Simulation summary

[DFT-r2SCAN] LaPtGe in P-6m2: first-neighbor distance r(Pt–Ge) = 2.51 Å, first-neighbor distance r(La–Ge) = 3.22 Å, first-neighbor distance r(La–Pt) = 3.24 Å
[DFT-r2SCAN] Ca₂CoIr₃Ga₄ in P-4m2: first-neighbor distance r(Co–Ga) = 2.45 Å, first-neighbor distance r(Ir–Ga) = 2.45 Å, first-neighbor distance r(Ca–Ga) = 3.22 Å
[DFT-r2SCAN] PaON in Pnma: first-neighbor distance r(Pa–N) = 2.29 Å, first-neighbor distance r(Pa–O) = 2.34 Å
[DFT-r2SCAN] YMg₂Co in Cmcm: first-neighbor distance r(Mg–Co) = 2.70 Å, first-neighbor distance r(Y–Co) = 2.85 Å
[DFT-r2SCAN] MnRh₄ZnGa₂ in P4/mmm: first-neighbor distance r(Rh–Ga) = 2.59 Å, first-neighbor distance r(Rh–Zn) = 2.59 Å, first-neighbor distance r(Mn–Rh) = 2.61 Å
[DFT-r2SCAN] LaPdIn₅ in P4/mmm: first-neighbor distance r(Pd–In) = 2.81 Å, first-neighbor distance r(In–In) = 2.99 Å, first-neighbor distance r(La–In) = 3.33 Å
[DFT-r2SCAN] NaTl3Zn2F8 in P-3m1: first-neighbor distance r(Zn–F) = 1.87 Å, first-neighbor distance r(Na–F) = 2.27 Å, first-neighbor distance r(Tl–F) = 2.46 Å
[r2SCAN+rVV10] RbSmCdCl6 in P-31c: first-neighbor distance r(Cd–Cl) = 2.64 Å, first-neighbor distance r(Sm–Cl) = 2.70 Å, first-neighbor distance r(Rb–Cl) = 3.24 Å
[DFT-r2SCAN] Sc₂ZrNbO in P4/mmm: first-neighbor distance r(Sc–O) = 2.17 Å, first-neighbor distance r(Zr–O) = 2.31 Å, first-neighbor distance r(Zr–Nb) = 3.07 Å
[DFT-r2SCAN] Sc₃O in P6₃/mcm: first-neighbor distance r(Sc–O) = 2.22 Å
[r2SCAN+rVV10] BaFeP in P4/nmm: first-neighbor distance r(Fe–P) = 2.32 Å, first-neighbor distance r(Ba–P) = 3.23 Å
[DFT-r2SCAN] Ca₃Ag₂Zn₇ in R-3m: first-neighbor distance r(Zn–Zn) = 2.70 Å, first-neighbor distance r(Ag–Zn) = 2.71 Å, first-neighbor distance r(Ca–Ag) = 3.15 Å, first-neighbor distance r(Ca–Zn) = 3.15 Å
[DFT-r2SCAN] Rh₄AuIn₅ in P4/mmm: first-neighbor distance r(Rh–In) = 2.77 Å, first-neighbor distance r(Au–In) = 2.97 Å
[DFT-r2SCAN] Rh₄Zn₃In in R-3m: first-neighbor distance r(Rh–Zn) = 2.56 Å, first-neighbor distance r(Rh–In) = 2.66 Å
[DFT-r2SCAN] La₂IrCuGe₄ in Amm2: first-neighbor distance r(Cu–Ge) = 2.37 Å, first-neighbor distance r(Ir–Ge) = 2.42 Å, first-neighbor distance r(La–Ge) = 3.19 Å
[r2SCAN+rVV10] RbGdSiSe4 in P21: first-neighbor distance r(Si–Se) = 2.24 Å, first-neighbor distance r(Gd–Se) = 2.92 Å, first-neighbor distance r(Rb–Se) = 3.40 Å
[DFT-r2SCAN] MgAg2Zn9 in P6/mmm: first-neighbor distance r(Ag–Zn) = 2.51 Å, first-neighbor distance r(Zn–Zn) = 2.62 Å, first-neighbor distance r(Mg–Mg) = 2.85 Å
[r2SCAN+rVV10] Tl₂(OH)Br in P2₁/m: first-neighbor distance r(O–H) = 0.97 Å, first-neighbor distance r(Tl–O) = 2.55 Å, first-neighbor distance r(H–Br) = 2.78 Å
[DFT-r2SCAN] MgZrPt₂Bi₂ in I-42d: first-neighbor distance r(Zr–Pt) = 2.75 Å, first-neighbor distance r(Pt–Bi) = 2.81 Å, first-neighbor distance r(Mg–Pt) = 2.87 Å
[DFT-r2SCAN] Y₂CuS₄ in P2₁/c: first-neighbor distance r(S–S) = 2.11 Å, first-neighbor distance r(Cu–S) = 2.23 Å, first-neighbor distance r(Y–S) = 2.72 Å
[DFT-r2SCAN] Bi₃SiO₇ in P6₃: first-neighbor distance r(Si–O) = 1.63 Å, first-neighbor distance r(Bi–O) = 2.14 Å
[DFT-r2SCAN] Pd₃Pt₃Zn in P6₃/m: first-neighbor distance r(Pd–Pt) = 2.72 Å, first-neighbor distance r(Pd–Zn) = 2.72 Å
[r2SCAN+rVV10] Ba₈PdAu₃ in R-3m: first-neighbor distance r(Ba–Pd) = 3.16 Å, first-neighbor distance r(Ba–Au) = 3.23 Å
[r2SCAN+rVV10] Ac₄NiRhBr₂ in P2/m: first-neighbor distance r(Ac–Ni) = 2.94 Å, first-neighbor distance r(Ac–Rh) = 2.95 Å, first-neighbor distance r(Ac–Br) = 3.50 Å
[DFT-r2SCAN] Zr2CoIr3Si4 in P-4m2: first-neighbor distance r(Ir–Si) = 2.34 Å, first-neighbor distance r(Co–Si) = 2.35 Å, first-neighbor distance r(Zr–Si) = 2.92 Å
[r2SCAN+rVV10] C₁₄H₁₆ in P-1: first-neighbor distance r(C–H) = 1.08 Å, first-neighbor distance r(C–C) = 1.34 Å
[DFT-r2SCAN] Ba₆Sr₃In in P2₁/m: first-neighbor distance r(Ba–In) = 3.63 Å, first-neighbor distance r(Sr–In) = 3.78 Å, first-neighbor distance r(Ba–Sr) = 4.12 Å, first-neighbor distance r(Sr–Sr) = 4.30 Å
[DFT-r2SCAN] HoPtBi in F-43m: first-neighbor distance r(Ho–Pt) = 2.89 Å, first-neighbor distance r(Pt–Bi) = 2.89 Å
[r2SCAN+rVV10] C₂₀H₁₂N₆O₂ in P2₁/c: first-neighbor distance r(C–H) = 1.08 Å, first-neighbor distance r(C–N) = 1.30 Å, first-neighbor distance r(C–O) = 1.36 Å, first-neighbor distance r(C–C) = 1.38 Å
[DFT-r2SCAN] La₄PdSn in P2₁/m: first-neighbor distance r(La–Pd) = 2.83 Å, first-neighbor distance r(La–Sn) = 3.31 Å
[DFT-r2SCAN] half-Heusler LiAlSn in F-43m: first-neighbor distance r(Al–Sn) = 2.77 Å, first-neighbor distance r(Li–Al) = 2.77 Å
[r2SCAN+U] Li3NiIn2O6 in C2/m: first-neighbor distance r(Ni–O) = 1.90 Å, first-neighbor distance r(Li–O) = 2.07 Å, first-neighbor distance r(In–O) = 2.15 Å